We ran DFT (r2SCAN) on intermetallic Ta4CoNi (Cmme) and found that its lattice constant a is 4.905 Å, its cell length b is 8.701 Å, its lattice parameter c is 8.668 Å, its theoretical density is 15.11 g/cc and its avg. NN distance rNN is 2.550 Å.